trigonal MgCd<sub>2</sub>Zn<sub>3</sub>O<sub>6</sub> [P31m, trigonal] | HSEsol | calculated bandgap 2.1 eV